Calculated properties

1. monoclinic C3H7N4Cl in C2/c, monoclinic: r2SCAN+rVV10 shifted to the HSE06 gap refractive index at 589 nm at 39° to the c axis 1.59, refractive index along the b axis at 589 nm 1.79, n(589 nm) at 47° from the a axis 1.82
2. La2Ni3AgSi4 in P-4m2: DFT-r2SCAN average volume per atom 16.9 A^3/atom